When CsMg₄Bi₃ (P4/mmm, no. 123) is calculated with r2SCAN, the effective mass of electrons is 0.36 m_0.